Calculations on a sheet of ordered TaPtS3Te0.5Se0.5 with revPBE (remark: doubtful: it includes the strain energy of another functional's geometry) yield a mixing enthalpy ΔH_mix with respect to TaPtS3Se and TaPtS3Te in the same 2D structure of -0.333 meV/atom.